formula & space group & system & method & result \\
\hline
CuAl$_{2}$O$_{4}$ & Fd$\bar{3}$m & uniaxial strain ε = +0.5% along [111] & DFT (PBEsol) & density of states within about 0.4 eV of the Fermi energy 0.486 states/eV per atom; spin polarisation near the Fermi level -69.23 %; largest local spin magnetic moment μ$_{spin}$ 0.634 Bohr magnetons; elastic strain energy 0.115 meV per atom; applied uniaxial stress (σ > 0 for tension) 1.018 GPa \\
RbCrSe2O8 & P-3 & - & DFT (PBEsol) & average volume per atom 15 A^3/atom \\
TiSn$_{2}$O$_{6}$ & P$\bar{3}$1m & same cell size and shape as ZrSn$_{2}$O$_{6}$ & r2SCAN meta-GGA & VRH shear modulus G 95.50 GPa; VRH Young's modulus 235.6 GPa; C$_{11}$ 290.8 GPa; C$_{12}$ 116.0 GPa; C$_{13}$ 81.99 GPa \\
Co$_{2}$Al$_{2}$Ge & P$\bar{3}$m1 & - & r2SCAN meta-GGA & a-axis lattice constant 3.942 angstrom; c lattice constant 4.903 angstrom; ρ 6.152 g/cm³; avg. NN distance r$_{NN}$ 2.407 angstrom \\
VW3O8 & Immm & -3.6% uniaxial strain along [001] & SCAN+rVV10 & net spin moment 0.1 μB per atom \\
MnP-type RuP & - & - & optB88-vdW & density of states within about 0.2 eV of the Fermi energy 0.556 states/eV per atom \\
LiLuCl$_{4}$ & I4$_{1}$/a & +2.4% biaxial strain parallel to (100), zero out-of-plane strain & DFT (PBEsol) & m$_{e}$* 1.72 m₀ \\
δ-Pd$_{2}$Al$_{3}$ & - & uniaxial strain ε = -2% along [1$\bar{1}$00] & MEAM (force field) & average volume per atom 15 A^3/atom \\
Cu$_{2}$CrSiSe$_{4}$ & Pmn2$_{1}$ & (100) plane strained biaxially by +1.2% & r2SCAN meta-GGA & d$_{max}$ from Si to its first coordination shell 2.321 angstrom; ε$_{⊥}$ (normal to the (100) plane) -1.276 % \\
CaIn$_{2}$Bi & P4/mmm & - & DFT (PBEsol) & C$_{33}$ 52.05 GPa; C$_{44}$ 13.34 GPa; Poisson's ratio (Voigt–Reuss–Hill average) 0.356; polycrystalline longitudinal sound velocity 2.806 km/s; polycrystalline shear wave velocity 1.325 km/s; Θ$_{D}$ (elastic) 148.0 K \\
AgAu$_{3}$Al$_{4}$O$_{8}$ & R$\bar{3}$m & - & DFT (PBEsol) & hole effective mass m$_{h}$* harmonically averaged over directions 0.379 m₀; VRH shear modulus G 74.92 GPa; VRH Young's modulus 198.0 GPa; C$_{11}$ 312.6 GPa; C$_{12}$ 96.04 GPa \\
CsTcF$_{6}$ & R$\bar{3}$m & (0001) plane strained biaxially by +1.5% & PET-OMat-S (machine-learned potential) & average volume per atom 21 A^3/atom \\